First-principles data

- Sm-substituted polar orthorhombic Hf₀.₅Zr₀.₅O₂ with Sm on 18.8% of cation sites and 4.69% of the O sites vacant to compensate it, no applied stress, random alloy modelled by one Hf₁₃Zr₁₃Sm₆O₆₁ SQS, single-domain, axis convention: 1 the longest axis, 3 parallel to P on the fluorite-referenced branch: hybrid DFT (HSE06) (remark: not checked against measurements; the polar phase is strongly distorted; a more distorted form of the stress-free polar phase is lower) piezoelectric tensor component d33 -1.1 pm/V, piezoelectric tensor component d31 0.2 pm/V, piezoelectric tensor component d32 -1.0 pm/V, piezoelectric tensor component d15 -0.7 pm/V, piezoelectric tensor component d24 9.5 pm/V, film piezoelectric modulus d33,f under substrate clamping, along c -1.39 pm/V
- wurtzite AlN alloyed with Zn and Mo at 6.25% and 2.08% of the cation sites, respectively, zero external stress, random alloy modelled by one Al₄₄Zn₃MoN₄₈ SQS, no domain walls: DFT (r2SCAN) (remark: the same calculation in r2SCAN+rVV10 missed its lab check) piezoelectric tensor component d33 5.6 pm/V, piezoelectric tensor component d31 -2.2 pm/V, piezoelectric tensor component d15 -2.5 pm/V, film piezoelectric modulus d33,f under substrate clamping, along c 4.23 pm/V
- wurtzite AlN carrying Zn on the cation sublattice at 8.33% site occupancy and O on the anion sublattice at 8.33% site occupancy, zero external stress, random alloy modelled by one Al₄₄Zn₄N₄₄O₄ SQS, no domain walls: DFT-PBEsol (remark: the same calculation in r2SCAN+rVV10 missed its lab check) piezoelectric tensor component d33 6.0 pm/V, piezoelectric tensor component d31 -2.5 pm/V, piezoelectric tensor component d15 -3.3 pm/V, film piezoelectric modulus d33,f under substrate clamping, along c 4.43 pm/V
- polar orthorhombic (Pca21) Hf0.5Zr0.5O2 with N on 1.56% of the anion sites and F on 1.56% of the anion sites, no applied stress, random alloy modelled by one Hf₁₆Zr₁₆O₆₂NF SQS, single-domain, axis convention: 1 the longest axis, 3 parallel to P on the fluorite-referenced branch: DFT (r2SCAN) (remark: not checked against measurements) piezoelectric tensor component d33 -1.4 pm/V, piezoelectric tensor component d31 -3.6 pm/V, piezoelectric tensor component d32 -2.3 pm/V, piezoelectric tensor component d15 -3.4 pm/V, piezoelectric tensor component d24 7.2 pm/V, film piezoelectric modulus d33,f under substrate clamping, along c -3.10 pm/V
- Ge-substituted Pca2₁ Hf₀.₂₅Zr₀.₇₅O₂, 6.25% of cation sites, no applied stress, random alloy modelled by one Zr₂₃Hf₇Ge₂O₆₄ SQS, single-domain, axis convention: 1 the longest axis, 3 parallel to P on the fluorite-referenced branch: DFT-PBEsol (remark: not checked against measurements) piezoelectric tensor component d33 -2.3 pm/V, piezoelectric tensor component d31 -5.6 pm/V, piezoelectric tensor component d32 -2.5 pm/V, piezoelectric tensor component d15 -6.2 pm/V, piezoelectric tensor component d24 12.8 pm/V, film piezoelectric modulus d33,f under substrate clamping, along c -4.61 pm/V
- wurtzite-type ZnO containing La at 8.33% of cation sites and charge-balancing cation vacancies at 4.17% of cation sites, zero external stress, random alloy modelled by one Zn₄₂La₄O₄₈ SQS, no domain walls: DFT-PBEsol (remark: the same calculation in r2SCAN+rVV10 missed its lab check) piezoelectric tensor component d33 11.3 pm/V, piezoelectric tensor component d31 -5.5 pm/V, piezoelectric tensor component d15 -9.9 pm/V, film piezoelectric modulus d33,f under substrate clamping, along c 6.15 pm/V
- wurtzite ZnO with Li on 8.33% of the cation sites and Ga on 8.33% of the cation sites, stress-free, one quasi-random Zn40Li4Ga4O48 cell, single domain: DFT-PBEsol (remark: the same calculation in r2SCAN+rVV10 missed its lab check) piezoelectric tensor component d33 12.6 pm/V, piezoelectric tensor component d31 -6.1 pm/V, piezoelectric tensor component d15 -13.0 pm/V, film piezoelectric modulus d33,f under substrate clamping, along c 6.44 pm/V
- Pca2₁ HfO₂:N (6.25% anion-site substitution, 3.12% of O sites vacant for charge compensation), zero stress, Hf₃₂O₅₈N₄ supercell, single domain, axis 1 ∥ long axis, axis 3 ∥ P (fluorite reference): hybrid DFT (HSE06) (remark: not checked against measurements) piezoelectric tensor component d33 0.1 pm/V, piezoelectric tensor component d31 -1.4 pm/V, piezoelectric tensor component d32 -1.6 pm/V, piezoelectric tensor component d15 -1.6 pm/V, piezoelectric tensor component d24 9.8 pm/V, film piezoelectric modulus d33,f under substrate clamping, along c -0.78 pm/V
- Be-doped wurtzite ZnO with Be on 8.33% of cation sites, zero external stress, random alloy modelled by one Zn₄₄Be₄O₄₈ SQS, no domain walls: DFT (LDA) (remark: the same calculation in r2SCAN+rVV10 missed its lab check) piezoelectric tensor component d33 10.3 pm/V, piezoelectric tensor component d31 -5.2 pm/V, piezoelectric tensor component d15 -12.3 pm/V, film piezoelectric modulus d33,f under substrate clamping, along c 5.10 pm/V
- Ti-substituted Pca2₁ Hf₀.₅Zr₀.₅O₂, 25% of cation sites, no applied stress, random alloy modelled by one Hf₁₂Zr₁₂Ti₈O₆₄ SQS, single-domain, axis convention: 1 the longest axis, 3 parallel to P on the fluorite-referenced branch: DFT (LDA) (remark: not checked against measurements) piezoelectric tensor component d33 -2.6 pm/V, piezoelectric tensor component d31 -5.8 pm/V, piezoelectric tensor component d32 -2.8 pm/V, piezoelectric tensor component d15 -6.7 pm/V, piezoelectric tensor component d24 11.9 pm/V, film piezoelectric modulus d33,f under substrate clamping, along c -5.02 pm/V
- polar orthorhombic (Pca2_1) HfO₂, Al on 6.25% of cation sites, Y on 6.25% of cation sites, compensating O vacancies on 3.12% of O sites, no applied stress, random alloy modelled by one Hf₂₈Al₂Y₂O₆₂ SQS, single-domain, axis convention: 1 the longest axis, 3 parallel to P on the fluorite-referenced branch: DFT-PBEsol (remark: not checked against measurements; the polar phase is strongly distorted; uncertain, as one strain is very soft) piezoelectric tensor component d33 20.7 pm/V, piezoelectric tensor component d31 -136.1 pm/V, piezoelectric tensor component d32 -79.1 pm/V, piezoelectric tensor component d15 401.6 pm/V, piezoelectric tensor component d24 134.2 pm/V
- Te-substituted Pca2₁ Hf₀.₅Zr₀.₅O₂, 6.25% of cation sites, no applied stress, random alloy modelled by one Hf₁₅Zr₁₅Te₂O₆₄ SQS, single-domain, axis convention: 1 the longest axis, 3 parallel to P on the fluorite-referenced branch: DFT-PBEsol (remark: not checked against measurements) piezoelectric tensor component d33 -1.4 pm/V, piezoelectric tensor component d31 -3.1 pm/V, piezoelectric tensor component d32 -2.0 pm/V, piezoelectric tensor component d15 -3.3 pm/V, piezoelectric tensor component d24 7.8 pm/V, film piezoelectric modulus d33,f under substrate clamping, along c -3.09 pm/V
- polar orthorhombic (Pca2_1) Hf₀.₅Zr₀.₅O₂, Gd on 12.5% of cation sites, Ti on 6.25% of cation sites, compensating O vacancies on 3.12% of O sites, no applied stress, random alloy modelled by one Hf₁₃Zr₁₃Gd₄Ti₂O₆₂ SQS, single-domain, axis convention: 1 the longest axis, 3 parallel to P on the fluorite-referenced branch: hybrid DFT (HSE06) (remark: not checked against measurements; the polar phase is strongly distorted) piezoelectric tensor component d33 -0.8 pm/V, piezoelectric tensor component d31 -2.0 pm/V, piezoelectric tensor component d32 -0.5 pm/V, piezoelectric tensor component d15 0.4 pm/V, piezoelectric tensor component d24 8.8 pm/V, film piezoelectric modulus d33,f under substrate clamping, along c -1.52 pm/V
- Sc-doped wurtzite AlN with Sc on 4.17% of cation sites, zero external stress, random alloy modelled by one Al₄₆Sc₂N₄₈ SQS, no domain walls: DFT-PBEsol piezoelectric tensor component d33 7.1 pm/V, piezoelectric tensor component d31 -2.9 pm/V, piezoelectric tensor component d15 -3.1 pm/V, film piezoelectric modulus d33,f under substrate clamping, along c 5.11 pm/V
- wurtzite AlN with Ca on 4.17% of the cation sites and O on 4.17% of the anion sites, stress-free, one quasi-random Al46Ca2N46O2 cell, single domain: DFT-PBEsol (remark: the same calculation in r2SCAN+rVV10 missed its lab check) piezoelectric tensor component d33 7.3 pm/V, piezoelectric tensor component d31 -3.0 pm/V, piezoelectric tensor component d15 -3.5 pm/V, film piezoelectric modulus d33,f under substrate clamping, along c 5.26 pm/V
- polar orthorhombic (Pca21) ZrO2 with Sn on 12.5% of the cation sites, stress-free, one quasi-random Zr28Sn4O64 cell, single domain, axis 1 the long one and 3 along the polarization as counted from fluorite: r²SCAN+rVV10 (remark: not checked against measurements) piezoelectric tensor component d33 -5.3 pm/V, piezoelectric tensor component d31 -11.2 pm/V, piezoelectric tensor component d32 -2.3 pm/V, piezoelectric tensor component d15 -6.0 pm/V, piezoelectric tensor component d24 5.0 pm/V, film piezoelectric modulus d33,f under substrate clamping, along c -7.62 pm/V